## ordered CdS0.5Se0.5 [P3m1]
r2SCAN results
mean electron effective mass: 0.12 m_e

## CaZnBiF [P4/nmm]
r2SCAN results
formation energy: -1.77 eV/atom

## TiSn2O6 [C2]
HSE06 results
calculated band gap: 4.43 eV

## SrMn2B2O7 [R32]
PBE+U results
formation energy: -2.51 eV/atom

## HgZnSSe [Pmm2]
r2SCAN results
volume: 24.2 Å³/atom

## Li2MnSnO4 [Imma]
PBE+U results
net magnetic moment: 0.00 μB/atom

## SrCaTe2 [R-3m]
MACE-MPA-0 (machine-learned potential) results
formation energy: -1.72 eV/atom

## LaSb2As3 [P-6m2]
LDA results
remark: without LO-TO splitting
highest zone-center phonon frequency: 184 cm-1

## Ba4Ti3O10 [Cmce], under 9 GPa
rigid-ion Morse (force field) results
volume: 13.1 Å³/atom

## AgCuSnBi [P3m1]
PBE results
density: 8.975 g/cm³
mean distance to the nearest neighbour: 2.741 Å
lattice constant a: 4.402 Å
lattice constant c: 5.503 Å
mean distance from the Ag site to its 8 nearest neighbours: 2.926 Å

## Sn2GeSiO8 [P2/m], under biaxial strain of -3% in the (001) plane
PBEsol results
lattice constant a: 4.408 Å
lattice constant b: 2.919 Å
lattice constant c: 9.424 Å
density: 6.384 g/cm³
mean distance to the nearest neighbour: 1.874 Å
shortest distance from Ge to its first shell of neighbours: 1.896 Å

## 2H-stannic sulfide [P-3m1], (0001) biaxial strain, ε_∥ = -3.6%, ε_⊥ = 0
HSE06 results
calculated band gap: 2.10 eV
expt.: unstrained SnS2 (CdI2 type, P-3m1): band gap = 2.21 eV (single crystal, 300 K, indirect, allowed transitions, optical absorption)

## BaTaTe3 [P63/mmc], at 4.5 GPa
LDA results
calculated band gap: 0.00 eV

## BiRuSc2O6 [R3], under 5 GPa
WC results
net magnetic moment: 0.10 μB/atom

## AgCuAl2 [R3m], (11-20) biaxial strain, ε_∥ = +2%, ε_⊥ = 0
EAM (force field) results
energy relative to the unstrained cell: 8.887 meV/atom
mean in-plane stress, positive in tension: 4.239 GPa

## Y2Si2O7 [P21/m]
revPBE results
calculated smallest direct gap: 5.605 eV